Simulation summary

Compound & Space group & System & Functional & Result \\
\hline
rhombohedral In₂NTi₂ & R3̄m, #166 & - & r2SCAN & D_calc 6.92 g/cc; energy relative to the most stable decomposition products 74 meV/atom; cohesive energy E_c 4.69 eV atom⁻¹; electronic DOS g(E_F) 0.57 per eV per atom \\
YZr2Ru3 & P-3m1 & - & r2SCAN & D_calc 8.84 g/cc; energy relative to the most stable decomposition products 28 meV/atom; cohesive energy E_c 6.32 eV atom⁻¹; electronic DOS g(E_F) 0.28 per eV per atom \\
cubic Mo₂Sc & Fd3̄m, #227 & - & isotropic Eliashberg theory in r²SCAN & superconducting transition temperature from isotropic Eliashberg theory 2.7 K \\
TiRuSi & Ima2 & (121) surface & r2SCAN & E_surf 2.52 J/m2 \\
rhombohedral AgCN & R3m, #160 & - & HSE06+D3 & volume 17.8 Å³ per atom \\
CaMo2O4 & Fd-3m & - & r²SCAN+U+rVV10 & G 22 GPa; Young's modulus (Y) 63 GPa \\
CaAlO(BO3) & Ccc2 & - & Boltzmann equation in the hybrid HSE06 & HSE06 BTE fraction of phonon thermal conductivity arising from intermode tunneling at 300 K 12.77 %; ratio of maximum to minimum directional lattice thermal conductivity at 300 K from the Boltzmann transport equation with HSE06 1.54; HSE06 lattice thermal conductivity along the least conductive direction at 300 K 2.97 W/(m K); mean frequency-normalised phonon linewidth at 300 K from HSE06 Boltzmann transport 2.11 %; orientationally averaged κ_ph at T = 300 K from the BTE with HSE06 force constants 3.75 W/(m K) \\
orthorhombic HgMg₄S₅ & Cmc2₁, #36 & - & HSE06 & computed minimum vertical gap between the valence and conduction bands 3.33 eV; computed fundamental gap including spin–orbit effects 3.31 eV; D_calc 3.26 g/cc; energy relative to the most stable decomposition products 13 meV/atom \\
(101̄1) trigonal Sb₂SrZn₂ surface & P3̄m1, #164 & - & r²SCAN+rVV10 & E_surf 0.46 J/m2 \\
orthorhombic AgLa₂Ni₂ & Cmmm, #65 & - & linear response in r²SCAN & electron-phonon coupling parameter λ_el-ph 0.60 \\
hexagonal C₂SiTi₃ & P6₃/mmc, #194 & - & linear response in r²SCAN & electron-phonon coupling parameter λ_el-ph 0.37 \\
Al2Ge2O7 & C2/c & - & HSE06 & computed minimum vertical gap between the valence and conduction bands 5.61 eV; computed fundamental gap including spin–orbit effects 5.61 eV; D_calc 4.07 g/cc; energy relative to the most stable decomposition products 12 meV/atom \\
rhombohedral CdSSe₄Zn₄ & R3m, #160 & - & r²SCAN+rVV10 & G 26 GPa; Young's modulus (Y) 69 GPa \\
rhombohedral Ca₂Hf₇O₁₆ & R3̄, #148 & - & r2SCAN & r2SCAN electronic dielectric constant 4.23 \\
tetragonal CaPd₉Zr₂ & P4/mmm, #123 & - & r2SCAN & volume 16.4 Å³ per atom \\
monoclinic Cs₃ErF₆ & C2/m, #12 & - & r²SCAN+rVV10 & ΔH_f -3.63 eV atom⁻¹ \\